| formula | system | theory | remark | result |
|---|---|---|---|---|
| aqueous cleavage of the In-O bond of In(OH)2(H2O)-OGa(OH)2(H2O) (a cluster model of an oxide of In, Ga, Zn or Sn, such as IGZO or ITO) by HF with H3O⁺ | route starting with metal binding of the new group, in 1 M pre-associated etchant with 3 extra explicit solvent waters | PBE0-D3(BJ)/SMD//B3LYP-D4 | this method missed its lab check; the metal has fewer neighbors than in many solids, so may react far more easily than its film; the metal may hold too few waters; ωB97M-V's barriers on metals are below measured ones; forms with a further bridge, which can be much lower, were left out | Gibbs energy barrier at 25 °C (largest rise from the reactants or any minimum reached first) 46.6 kJ/mol; log10 of the Eyring rate per bond in s⁻¹ (25 °C, 1 mol/L of preassociated etchant) 4.6 |
| the aqueous cleavage of the Ge-Ge bond of GeH3-GeH3 (a cluster model of germanium) by F⁻ | 3 further explicit waters, etchant at 1 mol/L, direct path with no adduct | r2SCAN-D4/SMD//B3LYP-D4 | this method missed its lab check; ωB97M-V's barriers for Ge and SiGe are far above those from measured etch rates | Gibbs energy barrier at 25 °C (largest rise from the reactants or any minimum reached first) 139.5 kJ/mol; log10 of the Eyring rate per bond in s⁻¹ (25 °C, 1 mol/L of etchant) -11.6 |
| HF-assisted hydrolysis of the Si–O bond in the SiO2 cluster model Si(OSiH3)2(OH)-OSiH3 in aqueous solution | 3 additional explicit water molecules, 1 M etchant, associative pathway, not the lowest path found | ωB97M-V/SMD//B3LYP-D4 | this method missed its lab check | Gibbs energy barrier at 25 °C (largest rise from the reactants or any minimum reached first) 88.6 kJ/mol |
| HF-assisted hydrolysis of the Si–F bond in Si(OSiH3)3–F (a cluster model of fluorinated SiO2) in aqueous solution | microsolvated by 3 extra waters, 1 mol/L etchant, associative route | DLPNO-CCSD(T)/CBS//B3LYP-D4 plus ωB97M-V/SMD solvation | this method missed its lab check | Gibbs energy barrier at 25 °C (largest rise from the reactants or any minimum reached first) 98.3 kJ/mol; log10 of the Eyring rate per bond in s⁻¹ (25 °C, 1 mol/L of etchant) -4.4 |
| breaking of the Si-N bond by H2PO4⁻(aq) in SiN_x modeled as the cluster Si(NHSiH3)2(OH)-NHSiH3 | microsolvated by 3 extra waters, 1 mol/L etchant, associative route | ωB97M-V/SMD//B3LYP-D4 | this method missed its lab check; ωB97M-V's Si-N barriers are far below those from measured etch rates | Gibbs energy barrier at 25 °C (largest rise from the reactants or any minimum reached first) 53.3 kJ/mol; log10 of the Eyring rate per bond in s⁻¹ (25 °C, 1 mol/L of etchant) 3.5; log10 of the second-order Eyring rate constant per bond in L mol⁻¹ s⁻¹ (25 °C, dilute limit) 3.5 |
| the aqueous cleavage of the Si-O bond of Si(CH3)(OH)2-OSiH3 (a cluster model of a low-k organosilicate) by H3PO4 | 3 further explicit waters, etchant at 1 mol/L, an alternative to the lowest path found, associative path | ωB97M-V/C-PCM//B3LYP-D4 | this method missed its lab check; a structure keeps a stray imaginary mode | Gibbs energy barrier at 25 °C (largest rise from the reactants or any minimum reached first) 87.8 kJ/mol |
| aqueous-phase In–O bond scission by HF + H3O⁺ in the In2O3 model cluster InF2(H2O)-OIn(OH)2(H2O) | route starting with metal binding of the new group, in 1 M pre-associated etchant with 3 extra explicit solvent waters | ωB97M-V/C-PCM//B3LYP-D4 | this method missed its lab check; rough, as its top isn't a saddle; the metal has fewer neighbors than in many solids, so may react far more easily than its film; the metal may hold too few waters; ωB97M-V's barriers on metals are below measured ones; forms with a further bridge, which can be much lower, were left out | Gibbs energy barrier at 25 °C (largest rise from the reactants or any minimum reached first) 99.1 kJ/mol; log10 of the Eyring rate per bond in s⁻¹ (25 °C, 1 mol/L of preassociated etchant) -4.6 |
| aqueous-phase reaction of OH⁻ with Ge(OH)3-GeH3 (Ge cluster model) that breaks the Ge-Ge bond | microsolvated by 3 extra waters, 1 mol/L etchant, associative route | LC-ωPBE-D3(BJ)/SMD//B3LYP-D4 | this method missed its lab check; ωB97M-V's barriers for Ge and SiGe are far above those from measured etch rates | Gibbs energy barrier at 25 °C (largest rise from the reactants or any minimum reached first) 88.3 kJ/mol; log10 of the Eyring rate per bond in s⁻¹ (25 °C, 1 mol/L of etchant) -2.7 |
| aqueous reaction Si(OH)3-NH2 + HF + H3PO4 (Si–N cleavage, silicon nitride cluster model) | 3 more waters included explicitly, 1 mol dm⁻³ etchant with its components already associated, proceeds associatively | ωB97M-V/SMD//B3LYP-D4 | this method missed its lab check; ωB97M-V's Si-N barriers are far below those from measured etch rates | Gibbs energy barrier at 25 °C (largest rise from the reactants or any minimum reached first) 24.6 kJ/mol; log10 of the Eyring rate per bond in s⁻¹ (25 °C, 1 mol/L of preassociated etchant) 8.5 |
| OH⁻-induced splitting of Si(OH)2F-OSi(OH)3 (SiO2 model cluster) at its Si–O bond under aqueous conditions | microsolvated by 6 extra waters, 1 mol/L etchant, associative route | ωB97M-V/SMD//B3LYP-D4 | this method missed its lab check | Gibbs energy barrier at 25 °C (largest rise from the reactants or any minimum reached first) 43.6 kJ/mol; log10 of the Eyring rate per bond in s⁻¹ (25 °C, 1 mol/L of etchant) 5.2 |
| aqueous cleavage of the Sn-O bond of Sn(CH3)(OH)2-OSn(OH)2CH3 (a cluster model of a tin-oxo resist) by oxalic acid | extra explicit H2O: 3, etchant: 1 mol/L, path: alternative to lowest found, mechanism: metal binds incoming group first | ωB97M-V/C-PCM//B3LYP-D4 | this method missed its lab check; rough, as a constrained structure stands in for a saddle; the metal has fewer neighbors than in many solids, so may react far more easily than its film; the metal may hold too few waters; ωB97M-V's barriers on metals are below measured ones; forms with a further bridge, which can be much lower, were left out | Gibbs energy barrier at 25 °C (largest rise from the reactants or any minimum reached first) 34.9 kJ/mol |
| aqueous hydrolysis of the silicon–nitrogen bond by H2O in silicon nitride modeled as the Si(NH2)3-NH2 cluster | 3 additional explicit water molecules, pure water, associative mechanism | LC-ωPBE-D3(BJ)/SMD//B3LYP-D4 | this method missed its lab check; ωB97M-V's Si-N barriers are far below those from measured etch rates | Gibbs energy barrier at 25 °C (largest rise from the reactants or any minimum reached first) 72.1 kJ/mol; log10 of the Eyring rate per bond in s⁻¹ (25 °C, in pure water) 0.2 |